C DB with three Si nearest neighbours near the interface of SiO₂/4H-SiC, polar faces, 0.9 Å into the 4H-SiC from interface 2, the C face, (000-1), of 4H-SiC against SiO2 / HSE06 (remark: one site in one model; one charge is only metastable; this method failed its lab check) / defect level (+1/0) above E_V of 4H-SiC: -0.13 eV